{"formula": "SnPd2SeS2", "sg": "C2/m", "xc": "PBEsol", "ρ [g/cm³]": 6.818, "nearest-neighbor distance averaged over all atoms [Å]": 2.456, "lattice parameter along the a axis [Å]": 13.06, "b-axis length [Å]": 7.069, "unit-cell edge length c [Å]": 5.008, "β angle of the conventional unit cell [degrees]": 91.36}
{"formula": "TaSi5C6", "sg": "P-4m2", "xc": "r2SCAN", "ρ [g/cm³]": 4.953, "nearest-neighbor distance averaged over all atoms [Å]": 1.911, "lattice parameter along the a axis [Å]": 3.124, "unit-cell edge length c [Å]": 13.52, "Ta-site bond length averaged over the 4 nearest neighbours [Å]": 2.066}
{"formula": "HfSn2S4Se2", "sg": "Cm", "xc": "HSE06+D3", "ρ [g/cm³]": 5.274, "nearest-neighbor distance averaged over all atoms [Å]": 2.566, "lattice parameter along the a axis [Å]": 13.92, "b-axis length [Å]": 3.685, "unit-cell edge length c [Å]": 9.010, "β angle of the conventional unit cell [degrees]": 106.9}
{"formula": "tetragonal Ba₂MgCd₄Al₃", "sg": "P4̄m2", "xc": "r2SCAN", "ρ [g/cm³]": 5.178, "nearest-neighbor distance averaged over all atoms [Å]": 2.979, "lattice parameter along the a axis [Å]": 4.714, "unit-cell edge length c [Å]": 11.97, "Mg-site bond length averaged over the 4 nearest neighbours [Å]": 2.868}
{"formula": "rhombohedral strontium hexafluorosilicate", "sg": "R3̄", "xc": "PBEsol", "ρ [g/cm³]": 3.163, "nearest-neighbor distance averaged over all atoms [Å]": 1.787, "lattice parameter along the a axis [Å]": 5.428, "unit-cell edge length c [Å]": 14.18, "Si-site bond length averaged over the 6 nearest neighbours [Å]": 1.698}
{"formula": "orthorhombic TaRhCu₂", "sg": "Pmmn", "xc": "r2SCAN", "ρ [g/cm³]": 12.46, "nearest-neighbor distance averaged over all atoms [Å]": 2.572, "lattice parameter along the a axis [Å]": 4.462, "b-axis length [Å]": 5.169, "unit-cell edge length c [Å]": 4.749, "Rh-site bond length averaged over the 12 nearest neighbours [Å]": 2.690}
{"formula": "GeMg3O4", "sg": "R-3m", "xc": "r2SCAN", "ρ [g/cm³]": 4.266, "nearest-neighbor distance averaged over all atoms [Å]": 2.137, "lattice parameter along the a axis [Å]": 3.031, "unit-cell edge length c [Å]": 30.76, "Ge-site bond length averaged over the 6 nearest neighbours [Å]": 2.352}
{"formula": "cubic Sr₂RuAlS₆", "sg": "Fm3̄m", "xc": "r2SCAN", "ρ [g/cm³]": 3.954, "nearest-neighbor distance averaged over all atoms [Å]": 2.543, "lattice parameter along the a axis [Å]": 9.408, "S-site bond length averaged over the 2 nearest neighbours [Å]": 2.352}
{"formula": "rhombohedral Cs₂LuScSe₄", "sg": "R3̄m", "xc": "HSE06", "ρ [g/cm³]": 5.480, "nearest-neighbor distance averaged over all atoms [Å]": 2.993, "lattice parameter along the a axis [Å]": 4.115, "unit-cell edge length c [Å]": 49.69, "Se-site bond length averaged over the 3 nearest neighbours [Å]": 2.805}
{"formula": "tetragonal Ca₂RhO₄", "sg": "I4/mmm", "xc": "r2SCAN", "ρ [g/cm³]": 4.669, "nearest-neighbor distance averaged over all atoms [Å]": 2.033, "unit-cell edge length c [Å]": 12.03}
{"formula": "hexagonal LiYbSi", "sg": "P6̄m2", "xc": "r2SCAN", "ρ [g/cm³]": 5.633, "nearest-neighbor distance averaged over all atoms [Å]": 2.765, "lattice parameter along the a axis [Å]": 4.581, "unit-cell edge length c [Å]": 10.13, "Si-site bond length averaged over the 3 nearest neighbours [Å]": 2.662}
{"formula": "monoclinic ReSTe", "sg": "Cm", "xc": "r²SCAN+rVV10", "ρ [g/cm³]": 8.872, "nearest-neighbor distance averaged over all atoms [Å]": 2.475, "lattice parameter along the a axis [Å]": 27.00, "b-axis length [Å]": 3.186, "unit-cell edge length c [Å]": 6.133, "β angle of the conventional unit cell [degrees]": 101.0}